Computed values

Calculations on H_i in pyrochlore indium germanate with r2SCAN with HSE06 band edges yield an ε(+1/0) − Ev of 3.08 eV and an Ec − ε(+1/0) of 0.01 eV. Calculations on Li on Zn's site in MgZnTe2 (space group I-42d) with HSE06 (remark: further charges may be stable) yield an ε(0/-1) − Ev of 0.11 eV and an Ec − ε(0/-1) of 2.68 eV. With HSE06, we obtain for interstitial H in La3InO6 (space group Cmc21) an ε(+1/-1) − Ev of 3.31 eV and an Ec − ε(+1/-1) of 0.96 eV. Calculations on interstitial H in CsSbPo2 (space group P21/c) with DD-RSH-CAM yield an ε(+1/-1) − Ev of 0.55 eV and an Ec − ε(+1/-1) of 0.29 eV.